First-principles data

Task: estimate the LAK result for tetragonal LaPtPb₂Si (#107) (under uniaxial strain of -2.4% in the [110] direction).
Answer: density of states within about 0.2 eV of the Fermi level 0.285 states/eV per atom

Q: What does vdW-DF-cx give for Sc3NiGa3Ge2 (P-62m)?
A: The density of states within about 0.2 eV of the Fermi level is 0.531 states/eV per atom.

Task: estimate the rev-vdW-DF2 result for trigonal TiPt₂S₂Se₄ (#164) (+1% biaxial strain parallel to (0001)).
Answer: density of states within about 0.2 eV of the Fermi level 0.398 states/eV per atom, energy relative to the unstrained cell 1.857 meV/atom and mean in-plane stress, positive in tension 1.488 GPa

Task: estimate the DFT (r2SCAN) result for cubic Ru₇Co (#225).
Answer: density of states within about 0.2 eV of the Fermi level 1.026 states/eV per atom

Q: What does DFT-LDA give for cubic Mn₂CuIn (#216)?
A: The density of states within about 0.2 eV of the Fermi level is 0.614 states/eV per atom, the mean Fermi velocity is 2.580 10⁵ m/s, the spin polarisation near the Fermi level is -23.14 % and the largest spin moment on one atom is 3.042 μB.

Task: estimate the rSCAN result for cubic HgSe₂ (#225).
Answer: density of states within about 0.2 eV of the Fermi level 0.819 states/eV per atom and mean Fermi velocity 6.329 10⁵ m/s

Task: estimate the AM05 result for tetragonal TiNiCo₂ (#123) (fixed TiRhCo₂ cell).
Answer: density of states within about 0.2 eV of the Fermi level 0.928 states/eV per atom, mean Fermi velocity 2.236 10⁵ m/s, spin polarisation near the Fermi level -74.86 % and largest spin moment on one atom 0.935 μB

Q: What does WC give for MgNi2Ga (Fm-3m) (on the lattice of MgPd2Ga)?
A: The density of states within about 0.2 eV of the Fermi level is 0.726 states/eV per atom, the mean Fermi velocity is 4.688 10⁵ m/s and the largest spin moment on one atom is 0.000 μB.

Task: estimate the DFT (PBEsol) result for Co5Cu3 (R-3m) (+1.5% biaxial strain in the (0001) plane).
Answer: density of states within about 0.2 eV of the Fermi level 1.062 states/eV per atom, spin polarisation near the Fermi level -70.70 %, largest spin moment on one atom 1.724 μB, energy relative to the unstrained cell 5.333 meV/atom and mean in-plane stress, positive in tension 6.340 GPa

Task: estimate the hybrid DFT (HSE06) result for La2YBiTe2 (Imm2) (+1.2% uniaxial strain along [001]).
Answer: density of states within about 0.2 eV of the Fermi level 0.438 states/eV per atom, energy relative to the unstrained cell 0.797 meV/atom and uniaxial stress, positive in tension 0.632 GPa

Task: estimate the hybrid DFT (HSE06) result for HfAuCuIn (F-43m).
Answer: density of states within about 0.2 eV of the Fermi level 0.279 states/eV per atom

Q: What does vdW-DF3-opt1 give for trigonal ZrSnSe₂Te₂ (#164) (fixed ZrPtSe₂Te₂ cell)?
A: The density of states within about 0.2 eV of the Fermi level is 0.325 states/eV per atom.